First-principles data

## Ge4 Ni2 Sn1 Y4 [No. 12]
DFT-r2SCAN results
elastic stiffness C11: 162 GPa
elastic stiffness C12: 67.7 GPa
elastic stiffness C13: 41.8 GPa
elastic stiffness C22: 169 GPa
elastic stiffness C23: 67.7 GPa
elastic stiffness C33: 157 GPa

## Ag4CoF7 [P-1]
r2SCAN+U results
elastic stiffness C11: 137 GPa
elastic stiffness C12: 42.7 GPa
elastic stiffness C13: 47.6 GPa
elastic stiffness C22: 60.4 GPa
elastic stiffness C23: 29.6 GPa
elastic stiffness C33: 62.2 GPa

## As1 Cu3 S2 Se2 [No. 42]
DFT-r2SCAN results
elastic stiffness C44: 41.2 GPa
elastic stiffness C55: 40.3 GPa
elastic stiffness C66: 19.4 GPa

## Mg5 Ru1 [No. 12]
DFT-r2SCAN results
elastic stiffness C44: 60.1 GPa
elastic stiffness C55: 38.2 GPa
elastic stiffness C66: 63.4 GPa
elastic stiffness C15: -15.2 GPa
elastic stiffness C25: -3.5 GPa
elastic stiffness C35: 20.4 GPa

## Pt2 Y2 Zn1 [No. 71]
DFT-r2SCAN results
elastic stiffness C44: 23.4 GPa
elastic stiffness C55: 31.0 GPa
elastic stiffness C66: 53.9 GPa

## Ca2 Ge4 Ir3 Ti1 [No. 115]
DFT-r2SCAN results
elastic stiffness C11: 145 GPa
elastic stiffness C12: 106 GPa
elastic stiffness C13: 118 GPa
elastic stiffness C33: 190 GPa
elastic stiffness C44: 38.9 GPa
elastic stiffness C66: 38.9 GPa

## Ir3 Si5 Y2 [No. 72]
DFT-r2SCAN results
elastic stiffness C11: 290 GPa
elastic stiffness C12: 142 GPa
elastic stiffness C13: 117 GPa
elastic stiffness C22: 283 GPa
elastic stiffness C23: 129 GPa
elastic stiffness C33: 246 GPa

## Bi2 Ge1 Ni1 O6 [No. 146]
r2SCAN+U results
elastic stiffness C15: 6.1 GPa